First-principles data

adatom-reconstructed clean Ge(111)-2×2, reaction Ga(C2H5)3(g) → Ga(C2H5)2* + C2H5* (dissociative adsorption; Ga(C2H5)2 goes to the Ge rest atom and C2H5 to the Ge adatom) at an adatom and the nearest rest atom (bare Ge and bare Ge), 1.66 nm² slab cell | r2SCAN+rVV10 | d_Ga-Ge (new bond, final state): 2.44 Å | d_C-Ge (new bond, final state): 1.99 Å